rev-vdW-DF2 gives a sheet of LaBr2 (R3m) (2 layers) a N(E) within ~0.2 eV of EF of 1.507 states/eV per atom.